Simulation summary

Formula & Symmetry & Case & Theory & Remark & Result \\
\hline
O vacancy near the interface of a SiO2 layer on the polar faces of Al0.25Ga0.75N & - & 1.4 Å into the amorphous SiO2 from interface 1, the metal face, (0001), of Al0.25Ga0.75N against SiO2, at a site bonded to 1 Ga + 2 Si & r2SCAN meta-GGA & one site in one model; includes a wider rearrangement of the stack; not converged with the cell's size; the same calculation in HSE06 missed its lab check & effective correlation energy U (charge -1) -0.70 eV \\
alpha-Al2O3 & R-3c & Si on Al's site next to interstitial H, net spin 1 μB at charge +1 and 0 μB at charge 0, in a metastable form at charge +1 & r2SCAN meta-GGA & one charge is never the lowest (negative U); this method missed its lab check & transition level above valence band (+1/0) 3.33 eV; transition level below conduction band (+1/0) 3.82 eV \\
amorphous InGaZnO_x (In/Ga/Zn molar ratio 1/2/1) & - & O atom (bonded to 2 In and 2 Zn; 3.71 Å from the defect) at interstitial H (charge +1; as a hydroxyl; nearest metals Ga at 2.4 Å, Ga at 2.8 Å, Ga at 2.8 Å, Zn at 2.8 Å and Ga at 2.9 Å) & r2SCAN meta-GGA & not checked against measurements; a learned potential made the glass; includes a lasting rearrangement of the glass; without the cell's charged background, about 0.2 eV higher per unit of positive charge; with the core hole its sign may differ & initial-state O 1s binding-energy shift (relative to its element's mean in the defect-free film) -0.20 eV; initial-state O 1s binding-energy shift (relative to the same atom without the defect) -0.01 eV \\
bixbyite In2O3 & No. 206 & oxygen monovacancy adjacent to substitutional tin on the indium site, on the In site with 6 O neighbours at a mean 2.19 Å, net spin 0 μB at charge +3 and 1 μB at charge +2 & DD-r²SCAN & one charge is never the lowest (negative U); the pair isn't bound at some charges; from an extrapolated curve; such values missed their lab check & relaxation energy (charge +2, from the geometry of charge +3) 0.55 eV; Huang Rhys factor (charge +2, from the geometry of charge +3) 18 \\
gaseous SrCl2 & - & name: strontium dichloride & binary-encounter-Bethe (BEB) theory on G0W0 levels//ωB97X-D3(BJ) & not checked against measurements & total electron-impact ionization cross section at 100 eV 10.6 Å²; total electron-impact ionization cross section at 200 eV 7.78 Å²; total electron-impact ionization cross section at 500 eV 4.29 Å²; total electron-impact ionization cross section at 1000 eV 2.53 Å² \\
chd(ads) → cyclo[CH2CHCHCHCHCH](ads) + H(ads) on Cl-precovered Ir(111) (6.8 Cl per nm²) & - & 1.03 nm² cell, chd: 1,3-cyclohexadiene & harmonic transition-state theory on RPBE//rev-vdW-DF2 & the barrier may be too high, as the path starts above the reactants' lowest state; the layer rearranges into a higher form than its reference, and a lower one may exist; may be too fast, as any rise to the separated fragments isn't counted; the reactant is unbound in this method, so this means little & log10 of the forward rate constant in s⁻¹ (200 °C) 6.4; log10 of the forward rate constant in s⁻¹ (300 °C) 7.6; log10 of the forward rate constant in s⁻¹ (400 °C) 8.4 \\
α-cristobalite SiO2(101) with 4.9 single silanols per nm² & - & reaction O-SnMe3* + H2O → O-SnMe2(OH)* + CH4 (co-reactant's ligand exchange; following O-H* + SnMe4 → O-SnMe3* + CH4; the grafted Sn is bonded to one O of the surface), 1.63 nm² cell & transition-state theory on HSE06-D3(BJ)//r²SCAN+rVV10 with a CCSD(T) cluster correction & r2SCAN+rVV10 missed its lab check on barriers & log10 of the rate constant of crossing the barrier in s⁻¹ (from the adsorbed state, 300 °C) -1.5; log10 of the rate constant of crossing the barrier in s⁻¹ (from the adsorbed state, 400 °C) 0.7 \\
GaN(10-10) with one OH on each top Ga and one H on each top N, after 2.0 OH per nm² are replaced by Br & - & 0.99 nm² cell & r²SCAN+rVV10 & from a provisional projection & mean Br-Ga ICOHP (added Br bonded to 1 Ga) -6.17 eV; mean Br-Ga bond order ICOBI (added Br bonded to 1 Ga) 0.85 \\
fluorinated w-ZnO(10-10), 11.9 F nm⁻² & - & N atom (bonded to 2 C, and to Zn of the surface) of intact adsorbed pyridine, coverage 0.75 per nm² & HSE06 ΔSCF on r²SCAN+rVV10 geometries & its lab check passed, but had no case like this; the surface is metastable, as it has a lower form; a bond of the surface opens & core-level N 1s binding energy (from the vacuum level of the adsorbate-free surface, calibrated to one measured line) 406.67 eV \\
antiparallel bilayer of CdI2-type ZnBr2 in AbC CbA stacking & - & sites lettered from the bottom, anions in capitals & DFT-LDA & not checked against measurements & energy relative to AbC AcB stacking 43.11 meV per unit cell; interlayer spacing between the facing atomic planes 3.756 Å \\
rutile TiO2 & - & substitutional rhodium on the titanium site, charge 0, spin 1/2, about C2h symmetry, nucleus: O with 1 Rh at 1.95 Å and 2 Ti at 1.98 to 1.99 Å, 1.95 Å from the atom with the most spin, mean of 2 alike & DD-PBE0 on HSE06 geometries & - & isotropic ¹⁷O hyperfine coupling a -4.74 MHz; axial ¹⁷O hyperfine coupling b (A∥ = a + 2b) -16.6 MHz; quadrupole coupling eQVzz/h of ¹⁷O -4.28 MHz; net spin on the atom (in its Voronoi cell) 0.100 electrons \\
tetragonal SrTiO3 & I4/mcm & Ag on Ti's site, net spin 1 μB at charge -2 and 0 μB at charge -3 & DD-r²SCAN & depends on the cell's size; may include a distortion of the host itself & transition level above valence band (-2/-3) 2.44 eV; transition level below conduction band (-2/-3) 1.31 eV \\